HSE06 at r2SCAN's lattice gives an Al–H defect pair (Al_{In}–H_{i}) in cubic In2O3 (C1 geometry, q = +1) a bond length H-O (at the defect) of 0.976 Å, a distance H···O (to the nearest acceptor that the defect's H faces) of 1.872 Å and a mean distance from Al to 2 O neighbours (for the defect's Al) of 1.930 Å. r²SCAN gives an In–H defect pair (In_{Ga}–H_{i}) in beta-Ga2O3 (q = +1, 6-coordinate Ga site, point group C1) a bond length H-O (at the defect, 80-site cell, one k-point) of 0.997 Å, a distance H···O (to the nearest acceptor that the defect's H faces, 80-site cell, one k-point) of 1.728 Å and a net spin moment of 0 μB. PBEsol at r2SCAN's lattice predicts that interstitial H in rutile GeO2 (P42/mnm) (charge +1, Cs symmetry) has a bond length H-O (at the defect) of 1.016 Å and a distance H···O (to the nearest acceptor that the defect's H faces) of 1.824 Å. HSE06 at r2SCAN's lattice predicts that a B–H defect pair (B_{Si}–H_{i}) in tetragonal HfSiO4 (No. 141) (C1 geometry, q = 0) has a bond length H-O (at the defect) of 0.966 Å, a distance H···O (to the nearest acceptor that the defect's H faces) of 2.177 Å and a mean distance from B to 3 O neighbours (for the defect's B) of 1.394 Å. HSE06 at r2SCAN's lattice gives a Sc–H defect pair (Sc_{Hf}–H_{i}) in monoclinic HfZrO4 (No. 7) (polar o-phase, Hf/Zr on alternating (001) planes, q = 0, defect point group C1) a bond length H-O (at the defect) of 0.968 Å and a distance H···O (to the nearest acceptor that the defect's H faces) of 2.068 Å. RPBE at r2SCAN's lattice gives interstitial H in cubic Y2O3 (Ia-3) (charge +1, C1 symmetry) a bond length H-O (at the defect) of 0.999 Å and a distance H···O (to the nearest acceptor that the defect's H faces) of 1.857 Å. HSE06 at r2SCAN's lattice gives an Y–H defect pair (Y_{Zr}–H_{i}) in monoclinic ZrO2 (No. 14) (C1 geometry, q = 0) a bond length H-O (at the defect) of 0.972 Å and a distance H···O (to the nearest acceptor that the defect's H faces) of 1.935 Å. HSE06 at r2SCAN's lattice gives interstitial H next to interstitial H in Cu2O (Pn-3m) (charge 0, C1 symmetry) (remark: the structure may be metastable in r2SCAN; the defect has a further local mode, which wasn't calculated) a bond length H-O (at the defect) of 0.969 Å and a mean distance from H to 2 Cu neighbours (for the defect's H nearest to Cu) of 1.559 Å.